DFT results

We ran r²SCAN+rVV10 on the (116) surface of AcBiO2Te (I4mm) and found that its E_surf is 0.80 J m-2. We ran r²SCAN+D4 on monoclinic BiH₂LiO₄ (21-1) (P2₁/c) and found that its E_surf is 0.80 J m-2. We ran r²SCAN+U on monoclinic Hg₄O₂₅Ta₄Ti₆ (100) (P2/c) and found that its E_surf is 0.58 J m-2. When the (01-12) surface of TiW4C5 (R-3m) is calculated with r2SCAN meta-GGA, the E_surf is 3.52 J m-2. When orthorhombic Cl₄GeRb₂ (111) (Pnma) is calculated with r²SCAN+rVV10, the E_surf is 0.28 J m-2. When rhombohedral Re₄Ta₃Ti (0001) (R-3m) is calculated with r2SCAN meta-GGA, the E_surf is 3.69 J m-2. We ran r2SCAN meta-GGA on orthorhombic Si₃Ti₂Zr₃ (102) (Fmm2) and found that its E_surf is 1.95 J m-2. We ran r2SCAN meta-GGA on rhombohedral Co₃MnSiV (0001) (R3m) and found that its E_surf is 2.31 J m-2. When triclinic Ag₁₅BCd₈Ge₇Se₃₂Zn (10-1) (P1) is calculated with r2SCAN meta-GGA, the E_surf is 0.31 J m-2. We ran r2SCAN meta-GGA on hexagonal C₄TaWZr₂ (10-13) (P6₃/mmc) and found that its E_surf is 2.69 J m-2. When orthorhombic Ag₂O (130) (Ibam) is calculated with r2SCAN meta-GGA, the E_surf is 0.69 J m-2. We ran r²SCAN+rVV10 on monoclinic Br₂Cl₄K₂PbSn (100) (P2₁/c) and found that its E_surf is 0.20 J m-2.